DFT results

When LiCuInF$_{6}$ (space group #102) is calculated with DFT-r2SCAN, the volume per atom is 11.7 Å³ per atom. We ran r2SCAN+U on Rb$_{2}$NiSnF$_{6}$ (space group #225) and found that its volume per atom is 16.6 Å³ per atom. We ran DFT-r2SCAN on HfAu$_{8}$Zn$_{2}$ (space group #12) and found that its volume per atom is 17.1 Å³ per atom. We ran DFT-r2SCAN on Sc2CuIn (space group P4/mmm) and found that its volume per atom is 19.7 Å³ per atom. We ran DFT-r2SCAN on VNi$_{4}$Rh$_{2}$ (space group #1) and found that its volume per atom is 11.8 Å³ per atom. When C$_{14}$H$_{10}$N$_{4}$O$_{3}$ (space group #2) is calculated with r2SCAN+rVV10, the volume per atom is 9.4 Å³ per atom. When CaSn2Te3 (space group P-3m1) is calculated with r2SCAN+rVV10, the volume per atom is 32.2 Å³ per atom. We ran r2SCAN+rVV10 on KNaTaCl$_{6}$ (space group #163) and found that its volume per atom is 28.4 Å³ per atom.